{"formula": "AgAl5", "sg": "P4/mmm", "xc": "PET-OMat-S (machine-learned potential)", "shear modulus (Hill average) [GPa]": 20.07, "Young's modulus (Hill average) [GPa]": 55.44, "elastic constant C11 [GPa]": 106.0, "elastic constant C12 [GPa]": 63.60, "elastic constant C13 [GPa]": 61.31, "elastic constant C33 [GPa]": 116.3}